First-principles data

MgZn3Se4 in P-43m, Au on Zn's site, an ordered alloy by r2SCAN -> shortest Au–Se bond length, q = 0 2.57 Å, Au dopant offset from the lattice site at q = 0 0.01 Å, shortest Au–Se bond length, q = -1 2.61 Å, Au dopant offset from the lattice site at q = -1 0.01 Å
gaseous RuH(PF3)3, name: hydridotris(trifluorophosphine)ruthenium by G0W0@ωB97X-D3(BJ)//ωB97X-D3(BJ) (remark: not checked against measurements) -> binding energy of occupied level 7 counted down from the HOMO, degenerate levels counted once 11.1 eV, binding energy of occupied level 8 counted down from the HOMO, degenerate levels counted once 13.5 eV, binding energy of occupied level 9 counted down from the HOMO, degenerate levels counted once 13.8 eV, binding energy of occupied level 10 counted down from the HOMO, degenerate levels counted once 13.9 eV, binding energy of occupied level 11 counted down from the HOMO, degenerate levels counted once 14.2 eV, binding energy of occupied level 12 counted down from the HOMO, degenerate levels counted once 16.0 eV
amorphous indium gallium zinc oxide with an atomic ratio of In:Ga:Zn = 2:1:3, O atom (bonded to 2 In and 1 Zn; 2.99 Å from the defect) at an O vacancy holding one H (charge -1; as H on metal; the missing O was bonded to 3 In; nearest metals In at 2.1 Å, In at 2.6 Å, In at 2.6 Å, Ga at 2.6 Å and Ga at 3.1 Å) by HSE06 on r²SCAN geometries (remark: such values missed their lab check; a learned potential made the glass; the structure isn't a minimum in HSE06; it may ionize in a larger cell; metals trap two of the electrons, and in HSE06 such forms are almost never as stable as charge +1) -> electric quadrupole coupling constant C_Q of the O-17 nucleus 5.29 MHz
a-InGaO (In:Ga = 1:5), Ga atom (bonded to 4 O; 1.88 Å from the defect) at an O vacancy (charge +2; the missing O was bonded to 1 In and 2 Ga; nearest metals Ga at 1.9 Å, In at 2.2 Å, Ga at 2.3 Å, Ga at 3.2 Å and Ga at 3.3 Å) by r2SCAN (remark: such values missed their lab check; a learned potential made the glass) -> quadrupole interaction constant C_Q of the ⁷¹Ga nucleus 32.6 MHz, EFG asymmetry parameter η 0.23
reaction RuO(cymene)* → Ru(cymene)* + O* on Ru(10-15) precovered with 8.9 O per nm², 1.69 nm² cell, cymene: p-cymene by optB88-vdW//rev-vdW-DF2 (remark: the same calculation in rev-vdW-DF2 missed its lab check on clean surfaces' barriers; the layer rearranges into a lower form than its reference; the layer has a lower arrangement that the search missed; the search may have missed a lower arrangement of the layer) -> activation energy of the reverse reaction from the separately adsorbed products 1.04 eV
a-InGaZnO4 surface at a coverage of 6.9 OH/nm², gain peak (mostly the O-H stretch of hydrogen-bonded OH bonded to two Zn) in the infrared difference spectrum (after less before, reacting groups only, field normal to the surface, 20 cm-1 line width) of the step O-MoO2Cl* + H2O → O-MoO2(OH)* + HCl (earlier: MoO2Cl2 binds at O-H and loses Cl as HCl), A_cell = 1.2 nm² by r²SCAN+rVV10 (remark: not checked against measurements; one small patch, and a learned potential made the glass; the product may have lower forms) -> per-cell gain in infrared absorption intensity, given as that of one equally tall line 1.8 km/mol
Pd2Al3 in P-3m1, free-standing 0.44 nm thick (10-10) film, 4 atomic layers, both faces Al-terminated, 300 K, current along [0001] by RPBE on rescaled r²SCAN geometries (remark: not checked against measurements) -> ballistic electrical conductance per unit transverse length 1.33 G₀/nm, Sharvin conductance per unit area 0.231 ×10¹⁵ S/m², conductance per unit cross section relative to bulk in the ballistic limit 0.507, conductivity ratio σ/σ_bulk assuming equal, constant relaxation times 0.238
Si(110), with one H on each top Si atom, etch step H2O2(g) → H2O (near the surface, with no covalent bond to it) + O (on the site's own Si and its neighbour Si), with the surface's Si-Si (the named bond) parted (the first reaction of H2O2 near the Si-Si chain bond of (*Si)(*SiH)2SiF), 1.25 nm² cell by HSE06-D3(BJ)//r²SCAN+rVV10 with a ωB97M-V cluster correction (remark: not checked against measurements) -> adsorption energy ΔE_ads of the unreacted species (more negative = more strongly bound) -0.27 eV, E(product) − E(separated reactants) -5.25 eV
a-InGaO (In:Ga = 2:1), O atom (bonded to 2 In and 2 Ga; 2.89 Å from the defect) at an O vacancy (charge +2; the missing O was bonded to 3 In and 1 Ga; nearest metals In at 2.3 Å, Ga at 2.4 Å, In at 2.5 Å, In at 3.2 Å and Ga at 3.5 Å) by r2SCAN (remark: such values missed their lab check; a learned potential made the glass) -> electric quadrupole coupling constant C_Q of the O-17 nucleus -5.81 MHz, EFG asymmetry parameter η 0.56
TiC in Fm-3m, cubic, Os_C defect by PBEsol on r²SCAN geometries (remark: not checked against measurements) -> heat of solution of osmium (references: bulk Os, diamond-phase carbon) 7.01 eV
luzonite-type Ga3AlAs4, Co_Al defect, alloy with an ordered atomic arrangement by r²SCAN with HSE06 band edges (remark: this method missed its lab check) -> highest stable charge q 0.00 e, lowest stable charge state -1 e
gas-phase reaction WCl5 + SiH3OH → W(OSiH3)Cl4 + HCl, second reactant: a molecular model of a lone silanol, in its smallest model; surface modeled: silica by ωB97M-V//ωB97X-D3(BJ) (remark: not checked against measurements; strong spin-orbit coupling is left out) -> H(TS) − H(separated reactants) at 298 K on the doublet (S = 1/2) surface -7.8 kJ mol⁻¹
α-cristobalite SiO2(101) with 4.9 single silanols per nm², reaction O-H* + Ge(OMe)4 → O-Ge(OMe)3* + MeOH (first ligand exchange), 1.63 nm² cell by rev-vdW-DF2//r²SCAN+rVV10 (remark: not checked against measurements) -> binding energy of the reactant to the surface (negative if bound) -1.06 eV, net energy change from isolated reactants to isolated products -0.68 eV, reaction energy ΔE at the best site sampled, with reactants and products at infinite separation -0.75 eV, ΔE (separated reactants → adsorbed products, before desorption) -1.23 eV, desorption energy E_des of the gaseous product 0.55 eV
surface reaction Zn(C2H5)Cl_ads → ZnCl_ads + C2H5_ads over Ir(111) by optB88-vdW//rev-vdW-DF2 (remark: this method puts whole depositions too far uphill; a bond is so stretched that an adsorbate may be little more than its pieces) -> reaction energy with each species adsorbed separately -0.62 eV
clean Ge(100)-p(2×2) with buckled dimers, band of the rock of CH3 bonded to Si (mixed with the antisymmetric Si-C stretch of CH3 bonded to Si; the 3rd highest in wavenumber of 3 such; 2 modes per cell) at the reacting site after the step SiMe3(NMe2) → SiMe3* + NMe2*, A_cell = 1.3 nm² by rev-vdW-DF2 (remark: not checked against measurements; the product may have lower forms) -> out-of-plane IR intensity per cell 0.3 km/mol
α-quartz GeO2, Ca_Ge defect by DD-RSH-CAM (remark: this charge state isn't settled) -> shortest Ca–O bond length, q = +4 2.24 Å, Ca dopant offset from the lattice site at q = +4 2.21 Å, shortest Ca–O bond length, q = +3 2.12 Å, Ca dopant offset from the lattice site at q = +3 2.02 Å, shortest Ca–O bond length, q = -1 2.12 Å, Ca dopant offset from the lattice site at q = -1 0.96 Å